Computed values

Au5In in P2/m, (110) slab, film thickness 8.5 Å by DFT-HSE06 (remark: doubtful: the cells may differ in a second way, such as a distortion that only some of them made, so their differences needn't come from the stated change) -> workfunction 4.71 eV
BiGa2P in I-42d, neutral P on the Bi site (PBi), 32-atom simulation cell, with respect to the elemental phases by DFT-r2SCAN -> E_form -0.53 eV
ordered CsK0.5Rb0.5Te2Se in Cm by DFT (LDA) (remark: doubtful: it includes the strain energy of another functional's geometry) -> Cs2KRbTe6–Cs2KRbSe6 mixing energy (Cm endmembers as reference) 59.77 meV/atom
Cu12NbTi2 in I4/m by DFT-r2SCAN -> volume 12.5 Å^3/atom